According to DFT (PBEsol), TaRhCuNi3 (space group R3m) has a bulk modulus B_0 of 251 GPa.
According to PBEsol+DMFT, tetragonal Cr1 Pd3 Ti4 (space group P4/mmm, tetragonal) has a calculated electronic band gap of 0.00 eV.
At the DFT (PBEsol) level, tetragonal Au1 Cu2 Zn1(100) (space group I-4m2, tetragonal) (9.4 Å thick) shows a work function of 4.64 eV.
According to DFT (r2SCAN), Cd substituting for Al (site 3 of 3) in Ca2Ag4Al5 (space group Fmmm) (1 in 15) has an energy of substitution of 0.12 eV.
At the DFT (PBEsol) level, rhombohedral Ni3 Pt1 Sc4 Se14 (space group R-3m, rhombohedral) shows a ΔH_f of -0.84 eV per atom.
At the DFT (r2SCAN) level, zinc substituting for aluminum (Zn_Al) in hexagonal Al3 Rh1 Sc3 Si2 (space group P-62m, hexagonal) (1 out of 9) shows an energy of substitution of 0.28 eV.
At the DFT (PBEsol) level, the (100) surface of Mn2Ga5 (space group P4/mbm) (8.7 Å film) shows a calculated electronic band gap of 0.00 eV.
According to hybrid DFT (HSE06), a neutral Ta vacancy (site 2 of 3) in Ta3Nb2TiC6 (space group P1) (24-atom cell, from the pure elements) (remark: doubtful: it includes the strain energy of another functional's geometry) has a formation energy of 5.32 eV.